When Ag2HgSnS3Te (Cm) is calculated with HISS, the computed smallest direct gap is 1.074 eV.
We ran SevenNet-l3i5+D3(BJ) (machine-learned potential) on Li6Sn2SiF18 (P3) and found that its energy of formation is -2.93 eV per atom.
We ran DFT-LDA on Cd6ZnSe3Te4 (Cm) (remark: doubtful: it includes the strain energy of another functional's geometry) and found that its energy of formation is -0.36 eV per atom.
When the (100) surface plane of ordered Mn2Ga0.5Al2.5 (C2/m) (11.8 Å thick) is calculated with WC, the density of states within about 0.2 eV of the Fermi level is 0.729 states/eV per atom, the spin polarisation near the Fermi level is -18.38 % and the largest spin moment on one atom is 3.678 μB.
We ran GGA-PBEsol on Te substituting for Se in TiSn3S6Se2 (R-3m) (1 in 4) and found that its substitution energy is 0.44 eV.
We ran HSE12 on the (0001) surface plane of MgMn2F6 (R-3) (15.2 Å thick) and found that its largest spin moment on one atom is 4.464 μB.
We ran EAM (force field) on Ag7Al3 (P-1) (remark: without LO-TO splitting) and found that its top optical phonon is 241 cm⁻¹.
We ran HSE06 hybrid DFT on the (100) surface plane of RbCa2Cl5 (Immm) (8.4 Å thick) and found that its computed smallest direct gap is 5.794 eV.
We ran r2SCAN+D3(BJ)-ATM on the (001) surface of Nb4InTe4Se4 (F-43m) (5.5 Å film) (remark: doubtful: it includes the strain energy of another functional's geometry) and found that its surface energy is 0.44 J/m².
When the (100) surface of MoRh2 (Pnma) (9.4 Å film) is calculated with r2SCAN meta-GGA, the work function is 4.67 eV.
When NbGe2 (P3212) is calculated with vdW-DF-cx, the density of states within about 0.4 eV of the Fermi level is 0.358 states/eV per atom.
We ran LAK on a neutral tellurium interstitial in SrPbTeO6 (P312) (27-atom cell, chemical potentials of the pure elements) (remark: doubtful: it includes the strain energy of another functional's geometry) and found that its defect formation energy is 2.29 eV.
We ran HSE06 hybrid DFT on a slab model of the (10-11) surface of Fe3AlGe (thickness ≈ 8 Å, indices referred to the ordered cell, In substituted for the outermost Al) and found that its computed band gap is 0.00 eV.
When a hafnium atom occupying a niobium lattice site (14-fold site) in Nb3GaC (Cmcm) (1-in-18 replacement) is calculated with HSE06 hybrid DFT, the substitution energy is -0.13 eV.
When ordered HfS0.2Se1.8 (Cm) is calculated with rev-vdW-DF2 (remark: doubtful), the mean electron mass is 0.44 electron masses.
We ran GGA-PBEsol on a ruthenium atom occupying a bismuth lattice site (site 2 of 2) in beta-BiTaO4 (1-in-4 replacement) and found that its net spin moment of the cell is 3 μB and its largest spin moment on one atom is 1.750 μB.